Computed values

compound, symmetry, case, functional, remark, result
Sc8As3PSe4, "R-3m, No. 166", "S-for-Se substitution (SSe) (site 1 of 2), substitution level 1/8", PET-OMAD-S (machine-learned potential), -, energy of substitution -0.36 eV
Rb2LiInF6, Fm-3m, "Ca substituting for Rb, 1 in 8", r2SCAN meta-GGA, -, energy of substitution 0.03 eV
(100)-oriented IrAu2Zn5 surface, "I4/mmm, No. 139", 6.0 Å thin film, DFT (PBEsol), -, "near-Fermi-level density of states (DOS, window half-width ≈ 0.2 eV) 0.302 states/eV per atom"
copper aluminum ditelluride, "Pm, No. 6", "nanosheet, 2 monolayers", r2SCAN+D3(BJ), -, ionisation energy 4.63 eV
HfNiGe, "F-43m, No. 216", -, SevenNet-l3i5 (machine-learned potential), without LO-TO splitting, maximum zone-center phonon frequency (no LO-TO splitting) 194 1/cm
(001)-oriented Pt2Ni5Ga2 surface, "C2/m, No. 12", 11.0 Å thin film, HSE12s, -, "near-Fermi-level density of states (DOS, window half-width ≈ 0.2 eV) 0.650 states/eV per atom"
Ti2Ir, "I4/mmm, No. 139", -, DFT (PBEsol), -, volume per atom 14.9 Å3/atom
(100)-oriented CuSbSe surface, "Pmn21, No. 31", 9.6 Å thin film, r2SCAN meta-GGA, -, computed electronic band gap 0.00 eV
Ti2Cr2C3N, R-3m, "neutral C vacancy (next to 6 Cr), 32-atom cell, from the pure elements", r2SCAN meta-GGA, "doubtful: the cells may be in different spin or electronic states, so their differences needn't come from the stated change", formation energy E_f -2.65 eV
W2Si, "P-31m, No. 162", -, AM05, -, volume per atom 17.3 Å3/atom
(110)-oriented VMn5Ga4 surface, "P4/mmm, No. 123", 8.0 Å thin film, r2SCAN meta-GGA, doubtful, vacuum work function 4.72 eV
La2Ir3RhSi4, "C222, No. 21", "As-for-Si substitution (AsSi) (next to 4 Ir and 1 Si), substitution level 1/12", r2SCAN+D3(BJ), -, energy of substitution 0.68 eV